Calculated properties

* (0001) surface of β-Si3N4 with 6.0 OH and 6.0 NH groups per square nanometre, reaction N-H* + HfI4 → N-HfI3* + HI, 1.50 nm² cell, gas at 10 Pa: transition-state theory on rev-vdW-DF2//r2SCAN+rVV10 (remark: this method missed its lab check on sticking probabilities; includes a surface proton's move; other bonds change too; the saddle may be that of another motion; the slab has a lower form; with estimated vibrations) log10 of the first-order rate constant for reaction of the adsorbed species, in s⁻¹, at 250 °C -6.4